alpha-bismuth tantalate by r2SCANh (remark: without LO-TO splitting) → highest phonon wavenumber at q = 0 (without LO–TO splitting) 918 cm⁻¹
Pb2Bi2Ti4O13 (space group Imm2) by r2SCANh (remark: without LO-TO splitting) → highest phonon wavenumber at q = 0 (without LO–TO splitting) 843 cm⁻¹
InGeSiP (space group Cc) by r2SCAN+rVV10 (remark: without LO-TO splitting) → highest phonon wavenumber at q = 0 (without LO–TO splitting) 444 cm⁻¹
BaPbTi2O6 (space group P3m1) by r2SCANh (remark: without LO-TO splitting) → highest phonon wavenumber at q = 0 (without LO–TO splitting) 835 cm⁻¹